[HSE06 on r2SCAN geometries] InGaZnO4 in the amorphous phase, O atom (bonded to 3 Ga; 2.99 Å from the defect) at an O vacancy holding one H (charge -1; as H on metal; the missing O was bonded to 2 In, 1 Ga and 1 Zn; nearest metals In at 1.6 Å, In at 2.0 Å, Zn at 2.2 Å, Ga at 3.3 Å and Ga at 3.4 Å) (remark: such values missed their lab check; a learned potential made the glass; metals trap two of the electrons, and in HSE06 such forms are almost never as stable as charge +1): ¹⁷O C_Q = 5.99 MHz
[PBEsol on HSE06 geometries] beta-Si3N4, interstitial C (C_i), charge 0, spin 1, about Cs symmetry, nucleus: N with 3 Si at 1.71 to 1.73 Å, 3.92 Å from the atom with the most spin: ¹⁴N Fermi contact hyperfine constant = 2.48 MHz, dipolar hyperfine coupling T of ¹⁴N (A∥ = A_iso + 2T) = 0.48 MHz, ¹⁴N quadrupole coupling constant e²qQ/h = -2.20 MHz, local spin population from Voronoi analysis = 0.017 electrons
[optB88-vdW//rev-vdW-DF2] Ti(NH2)(HI)(ads) → Ti(NH2)(ads) + HI(ads) on mixed-terminated (N/Ti) TiN(100) (remark: the same calculation in rev-vdW-DF2 missed its lab check; the top lies below the separated reactants or products): activation energy from the adsorbed reactant = 0.55 eV
[r2SCAN+rVV10] single F atom adsorbed on graphene (remark: this method missed its lab check on barriers): adatom migration barrier for hopping in the most favorable direction = 0.308 eV
[rev-vdW-DF2] RhH(PF3)2(ads) → Rh(PF3)2(ads) + H(ads) on RhAl(110) with mixed Al/Rh termination: transition-state Rh–H bond length for the bond being broken = 2.05 Å, imaginary frequency of the transition state (magnitude, rigid slab) = 233 1/cm, Bader charge on the adsorbate in the transition state (net) = -1.05 e, zero-point energy correction to the forward activation energy = -0.06 eV
[PBEsol] Mo (Im-3m, No. 229), copper impurity atom on the (110) facet, unreconstructed, with the step along [1-11], on the vicinal (5 4 -1) surface with terraces 11.5 Å wide, one Cu per 8.1 Å of step, with Cu in place of a top-layer Mo atom in the terrace's middle (remark: converged only to about 0.04 eV): WF shift vs. the pristine surface = -0.01 eV
[r2SCAN-D4//ωB97X-D3(BJ)] gas-phase dissociative ionization e⁻ + Ir(MeCp)(CO)2 → Ir(CO)2⁺ + MeCp + 2 e⁻ (remark: not checked against measurements; a ground state's spin is unsure): thermodynamic threshold (T = 0 K) = 12.55 eV
[HSE06] cubic GaAs, P substitutional on Ga (P_Ga), charge +1, spin 1/2, about C3v symmetry, nucleus: As with 4 Ga at 2.45 Å, 7.99 Å from the atom with the most spin, mean of 6 alike (remark: rough, as it's sensitive to the k-mesh; the isotropic part lacks core polarization; in a test radical the isotropic part was over 25% off the all-electron value): smallest-magnitude principal value of the ⁷⁵As hyperfine tensor = 18.2 MHz, intermediate-magnitude principal value of the ⁷⁵As hyperfine tensor = 18.8 MHz, ⁷⁵As A-tensor principal value A3 (ordered by increasing magnitude) = 19.9 MHz
[rev-vdW-DF2//r2SCAN+rVV10] SiO2(101) surface in the α-cristobalite phase with a silanol number of 4.9 OH/nm² (single silanols), etch step (*NH)(*O)2SiF + HF(g) + NH3(g) → (*NH)(*O)SiF2 + *OH + NH3(g) (HF breaking the Si-O back bond, with NH3 as the proton's relay; NH in place of one of the site's O neighbours), 1.63 nm² cell (remark: not checked against measurements): energy of the separated products relative to the separated reactants = 0.27 eV, ΔEr for the most favorable site identified (isolated reactants → isolated products) = -0.33 eV, energy of the adsorbed products relative to the separated reactants = -0.30 eV
[PW6B95-D3(BJ)//ωB97X-D3(BJ)] gas-phase abstraction Ir(MeCp)(chd) + H → Ir(cyclo[C(CH2)CHCHCHCH])(chd) + H2, chd: 1,3-cyclohexadiene (remark: the same calculation in ωB97M-V missed its lab check on activation energies): activation enthalpy ΔH‡ at 298 K for the doublet pathway from isolated reactants = 18.7 kJ mol⁻¹
[HSE06 + transition-state theory with a kT/h prefactor] a Si dangling bond (backed by two O and one Si) near the interface of SiO2 on Si(110), 1.4 Å into the amorphous SiO2 from interface 1, total charge 0, reaction: Si-H + H2O → Si-OH + H2 (remark: one path at one site in one model; not checked against measurements): log10 of the ZPE-corrected forward rate constant in s⁻¹ at 125 °C = -7.0, log10 of the ZPE-corrected forward rate constant in s⁻¹ at 400 °C = 1.4
[HSE06 (partly with r2SCAN force constants) + T-matrix and Boltzmann transport] diamond cubic Si, substitutional N impurity (N_Si), charge -1, N relaxed off the site, no free-carrier scattering, 1e20 defects/cm³ (remark: the same calculation in r2SCAN missed its lab check on dopants that give free carriers; from a small supercell, whose images affect the defect strongly): avg. phonon-defect scattering rate (ΔIFC only, f = 1 THz) = 0.41 ns⁻¹, avg. phonon-defect scattering rate (ΔIFC only, f = 1.5 THz) = 2.9 ns⁻¹, avg. phonon-defect scattering rate (ΔIFC only, f = 2 THz) = 16 ns⁻¹, avg. phonon-defect scattering rate (ΔIFC only, f = 3 THz) = 230 ns⁻¹, avg. phonon-defect scattering rate (ΔIFC only, f = 4 THz) = 88 ns⁻¹, avg. phonon-defect scattering rate (ΔIFC only, f = 6 THz) = 130 ns⁻¹
[RPBE//rev-vdW-DF2] dissociation step Mo(NH2)Cl(ad) → MoCl(ad) + NH2(ad) on β-Mo2N(001) with mixed Mo/N termination (remark: the program warned about an electronic state): activation energy from the adsorbed reactant = 1.00 eV
[PBEsol on HSE06 geometries] 4H-SiC, B–C complex (B_C–C_i), 4H polytype, charge 0, spin 1/2, on the quasi-cubic site of C, about Cs symmetry, nucleus: Si with 3 C at 1.86 to 1.87 Å and 1 B at 1.87 Å, 2.88 Å from the atom with the most spin (remark: this charge is never the stable one): local spin population from Voronoi analysis = 0.060 electrons
[transition-state theory on optB88-vdW//r2SCAN+rVV10] amorphous HfO2 with 6.7 OH per nm², reaction O-H* + ZrCl4 → O-ZrCl3* + HCl, 1.19 nm² cell, gas at 10 Pa (remark: r2SCAN+rVV10 missed its lab check on sticking probabilities; includes a surface proton's move; one patch of a glass that a learned potential made; with estimated vibrations): log10 of the net turnover frequency in s⁻¹ at 150 °C, neglecting competing reactions = 2.8, log10 of the net turnover frequency in s⁻¹ at 250 °C, neglecting competing reactions = 4.1, log10 of the net turnover frequency in s⁻¹ at 350 °C, neglecting competing reactions = 4.1, log10 of the net turnover frequency in s⁻¹ at 450 °C, neglecting competing reactions = 4.1
[r2SCAN+rVV10] a shorted capacitor of polar (Pca21) Hf0.5Zr0.5O2 (001) between Mo(110) electrodes, 8 cation planes thick, ordered alloy, at -1% biaxial strain, bcc Mo strained to fit the film, abrupt single-domain model, polarization counted from cubic fluorite, at the interface that the polarization points toward (remark: not checked against measurements): areal density of O(film)–Mo(electrode) contacts = 9.0 per nm², minimum distance between O in the film and Mo in the electrode = 2.05 Å, average O(film)–Mo(electrode) bond length = 2.13 Å, areal density of Zr(film)–Mo(electrode) contacts = 14.2 per nm², minimum distance between Zr in the film and Mo in the electrode = 2.82 Å, average Zr(film)–Mo(electrode) bond length = 3.21 Å
[HSE06] hexagonal La2O3 (P-3m1, No. 164), interstitial P (P_i), in the lowest form on its migration path (remark: not checked against measurements): Ω_rel for q = -1 with EF at the valence-band maximum = 29.6 Å³, Ω_rel for q = -1 with EF at the conduction-band minimum = 28.8 Å³
[PBEsol on r2SCAN geometries] amorphous WN with one W atom replaced by B, mean over sites (remark: not checked against measurements; a learned potential made the glass; only 2 sites gave a value; sites were chosen for an easy hop of the host's atom): vacancy exchange barrier with a neighboring W vacancy = 0.96 eV
[TASK on r2SCAN geometries] InAs (F-43m) with a substitutional tin concentration of 1.1×10²¹ cm⁻³ (6.25% of the indium sublattice), periodic array of neutral dopants, at the undoped r2SCAN+rVV10 lattice, no spin-orbit coupling (remark: not checked against measurements): n/ND = 1
[PBE0-D3(BJ)//ωB97X-D3(BJ)] the gas-phase ion-pair formation e⁻ + VO(NH2)2 → VO(NH2)⁺ + NH2⁻ + e⁻ (remark: not checked against measurements): thermodynamic threshold (T = 0 K) = 10.89 eV
[DLPNO-CCSD(T)/CBS//B3LYP-D4 plus ωB97M-V/SMD solvation] the aqueous cleavage of the Si-O bond of Si(OH)3-OB(OH)2 (a cluster model of borosilicate glass) by F⁻, 3 further explicit waters, etchant at 1 mol/L, associative path (remark: this method missed its lab check; the change with temperature is unreliable): log10 of the per-bond transition state theory rate in s⁻¹ at 80 °C in 1 M etchant = 4.2
[ωB97M-V without VV10//ωB97X-D3(BJ)] gaseous NbCl5(CO), name: carbonylpentachloroniobium (remark: not checked against measurements): α_iso (static, electronic) = 20.0 Å³
[PBE0-D3(BJ)/SMD//B3LYP-D4] Si–O bond cleavage by HCl in the low-k organosilicate cluster model Si(CH3)3-OSiH3 in aqueous solution, 3 further explicit waters, etchant at 1 mol/L, its parts already together, direct path with no adduct (remark: this method missed its lab check; the change with temperature is unreliable): base-10 logarithm of the per-bond Eyring rate in s⁻¹ at 80 °C and a pre-associated etchant concentration of 1 mol L⁻¹ = -2.5
[r2SCAN-D4//ωB97X-D3(BJ)] the gas-phase ion-pair formation e⁻ + SnMe3(CH2tBu) → SnMe3⁻ + CH2tBu⁺ (rearranged) + e⁻ (remark: not checked against measurements): thermodynamic threshold (T = 0 K) = 7.53 eV